First-principles data

LDA predicts that lanthanum tantalate (P-4m2, #115) (remark: doubtful: it includes the strain energy of another functional's geometry) has a heat of formation of -3.26 eV atom⁻¹.
PBEsol predicts that As₂FeV (Pmn2₁, #31) has a heat of formation of -0.38 eV atom⁻¹.
r2SCAN gives C₂GaPbY₆ (P4/mmm, #123) (remark: doubtful: it includes the strain energy of another functional's geometry) a heat of formation of -0.70 eV atom⁻¹.
r2SCAN gives La₇Pt₃ (P6₃mc, #186) a heat of formation of -0.85 eV atom⁻¹.
PET-OMat-S (machine-learned potential) gives Ge2BiIn3S8 (C222) a heat of formation of -0.30 eV atom⁻¹.
PBE gives Mn₂P₂S₃Se₃ (R3, #146) (remark: doubtful: it includes the strain energy of another functional's geometry) a heat of formation of -0.31 eV atom⁻¹.
LDA predicts that La₃O₆Y (Pm, #6) (remark: doubtful: it includes the strain energy of another functional's geometry) has a heat of formation of -3.77 eV atom⁻¹.
rSCAN gives CrNSb (P4/nmm, #129) (remark: doubtful: it includes the strain energy of another functional's geometry) a heat of formation of 0.60 eV atom⁻¹.